* monoclinic Li<sub>4</sub>CuCl<sub>5</sub> (C2/m, #12): HSE06 theoretical lowest direct bandgap 5.47 eV
* monoclinic P<sub>2</sub>S<sub>2</sub>I<sub>4</sub> (C2/m, #12): HSE06 theoretical lowest direct bandgap 2.22 eV
* tetragonal Tl<sub>2</sub>SrTa<sub>2</sub>O<sub>7</sub> (I4/mmm, #139): r2SCAN+rVV10 theoretical lowest direct bandgap 2.69 eV
* trigonal CsLuMo<sub>2</sub>O<sub>8</sub> (P-3m1, #164): HSE06 theoretical lowest direct bandgap 5.58 eV